Calculated properties

With DFT (LDA), we obtain for the RbKPt₂O₄(010) surface (Amm2, orthorhombic) (slab thickness = 11.8 Å) (remark: doubtful) a WF of 3.77 eV. Calculations on CaScPt₂Al (I-4m2, tetragonal) with r²SCAN+SOC yield an electronic density of states near the Fermi level (within about 0.2 eV) of 0.473 states/eV per atom. With SevenNet-0 (machine-learned potential), we obtain for YTaO₄ (yttrium tantalate) (I4₁md, tetragonal) a bulk elastic modulus of 171 GPa. Calculations on a slab model of the (100) surface of CuAsSe₂ (thickness ≈ 8 Å, indices referred to the ordered cell) with DFT (PBEsol) yield an electron affinity (EA) of 4.55 eV. With hybrid DFT (HSE06), we obtain for Pd₅Ag (Cmmm, orthorhombic) a calculated energy band gap of 0.00 eV. With hybrid DFT (HSE06), we obtain for the (001) facet of HfGeO₄ (hafnium germanate) (P2₁2₁2, orthorhombic) (slab thickness = 11.0 Å) a mean distance to the closest neighbouring atom of 1.897 Å, a slab thickness between the outermost nuclei of 9.508 Å and a shortest interatomic distance of 1.847 Å. With HISS, we obtain for the In₃As₂Sb(110) surface (Cmc2₁, orthorhombic) (slab thickness = 8.6 Å) a calculated direct band gap of 1.822 eV. With DFT (LDA), we obtain for S_Se (site 5 of 5) in ZrPt₃Se₅Te₃ (P3m1, trigonal) (sublattice concentration 1/15) (remark: doubtful: it includes the strain energy of another functional's geometry) an energy of substitution of -0.51 eV. Calculations on the LuSeO₃F(100) surface (P2₁/m, monoclinic) (slab thickness = 8.5 Å) with DFT (PBEsol) yield a calculated energy band gap of 3.97 eV. With DFT (PBEsol), we obtain for Au3Ag2In4 (P3m1) an elastic tensor component C44 of 13.70 GPa, a Poisson's ratio (Voigt–Reuss–Hill average) of 0.436, a longitudinal wave velocity of the polycrystalline aggregate of 3.056 km s⁻¹, a v_t (polycrystal) of 1.030 km s⁻¹ and a Debye temperature derived from elastic moduli of 124.4 K. With DFT (PBEsol), we obtain for the MgZnO₂(100) surface (Pmmn, orthorhombic) (slab thickness = 4.5 Å) a surface energy per unit area of 2.08 J m-2. With PET-MAD-S 1.6 (machine-learned potential), we obtain for Hf₂IrSi₂ (Immm, orthorhombic) a minimum optical phonon frequency ω_min at the Γ point (imaginary modes negative) of 107.7 cm-1. Calculations on the Hf₂CuSi₄(001) surface (Cmcm, orthorhombic) (slab thickness = 9.1 Å) with DFT (r2SCAN) yield a WF of 4.46 eV. Calculations on V_N⁰ (site 3 of 3) in B₆N₃P₂As (P3m1, trigonal) (48-atom supercell) with HISS+SOC yield an electronic density of states near the Fermi level (within about 0.4 eV) of 0.065 states/eV per atom. With DFT (r2SCAN), we obtain for the LaIrGeN(100) surface (P4/nmm, tetragonal) (slab thickness = 6.0 Å) an electronic density of states near the Fermi level (within about 0.2 eV) of 0.533 states/eV per atom. With DFT (r2SCAN), we obtain for the (110) facet of CdSiP₂ (cadmium silicon phosphide) (I-42d, tetragonal) (slab thickness = 10.0 Å) a calculated energy band gap of 1.25 eV. When bulk CdSiP2 (chalcopyrite, I-42d) is measured, the band gap is 2.3 eV. Calculations on Bi substituting for Zr (8-fold site) in Mn5Si3-type Zr5Si3 (P63/mcm) (3.33% Bi) with AM05 yield an electronic density of states near the Fermi level (within about 0.4 eV) of 0.581 states/eV per atom. Calculations on Cs2Fe2TeI7 (P1) (far pair) with WC (remark: not the ground state; doubtful: it includes the strain energy of another functional's geometry) yield an E(pair) − E(isolated defects) of 0.010 eV. With DFT (r2SCAN), we obtain for CuIn₆Sb₂ (P-62m, hexagonal) a calculated energy band gap of 0.00 eV. With DFT (PBEsol), we obtain for Ni_Pt (4-fold site) in Y₂Pt₃PdGe₄ (C222, orthorhombic) (sublattice concentration 1/9) an electronic density of states near the Fermi level (within about 0.4 eV) of 0.483 states/eV per atom. Calculations on the (010) surface of Mg2Zn2Se3Te (Cm) (6.3 Å film) with hybrid DFT (HSE06) yield a valence band maximum below the vacuum level of 6.28 eV. Calculations on NaAg2Bi3ZrS8 (C2/m) with DFT (r2SCAN) (remark: doubtful) yield a CBM effective mass of 0.26 m0. With r²SCAN+rVV10, we obtain for Mg_Ca (13-fold site) in Ca₄In₂O (I4₁/amd, tetragonal) (sublattice concentration 1/16) (remark: doubtful: it includes the strain energy of another functional's geometry) an energy of substitution of 0.81 eV. With AM05, we obtain for Sn substituting for Ge in BaMgAgGe2 (I-4m2) (1 in 10) an electronic density of states near the Fermi level (within about 0.4 eV) of 0.294 states/eV per atom. With SCAN+rVV10, we obtain for the (100) surface of Na2BaSiSe4 (I-42m) (11.1 Å film) an electron affinity (EA) of 3.35 eV. With DFT (PBEsol), we obtain for Sb substituting for Se (site 3 of 3) in Zn8Se3Te5 (P3m1) (1 in 9) (remark: doubtful: the k-mesh, or the interpolation on it, may be too coarse) a mean distance between the dopant and its 4 nearest neighbours of 2.555 Å. With DFT (r2SCAN), we obtain for Gd_V in zircon-type lanthanum vanadate (sublattice concentration 1/6) a total spin moment m_s of the cell of 5 Bohr magnetons and a largest local magnetic moment (spin contribution) of 6.577 Bohr magnetons. With hybrid DFT (HSE06), we obtain for Nb_Mo in W₂MoSe₂Te₄ (P-6m2, hexagonal) (sublattice concentration 1/4) (remark: doubtful) a calculated width of the largest electronic gap close to E_F of 0.727 eV, a total spin moment m_s of the cell of 0.000 Bohr magnetons and a largest local magnetic moment (spin contribution) of 0.000 Bohr magnetons. With DFT (PBEsol), we obtain for the (11-20) surface of YCo2Zn (R3m) (6.0 Å film) a surface energy per unit area of 1.79 J m-2. Calculations on Sb_Cd (site 1 of 2) in Cd₂Zn₂S₃Se (R3m, rhombohedral) (sublattice concentration 1/8) with DFT (LDA) (remark: doubtful: the moment doesn't fit the electron count, so bands are partly filled on this k-mesh) yield a total spin moment m_s of the cell of 0.779 Bohr magnetons and a largest local magnetic moment (spin contribution) of 0.163 Bohr magnetons. With DFT (r2SCAN), we obtain for a slab model of the (110) surface of Mg₂Sc₂MnS₆ (ca. 10 Å thick, in the ordered crystal's own setting, outermost S sites occupied by Se) a net spin moment of 0.45 μ_B/atom. Calculations on Ga_P⁰ (site 3 of 4) in InGa₃P₂As₂ (R3m, rhombohedral) (48-atom supercell) with DFT (r2SCAN) yield a mean radial displacement of the defect's first coordination shell (positive outward) of 0.065 Å and a largest atomic shift in the host crystal of 0.098 Å.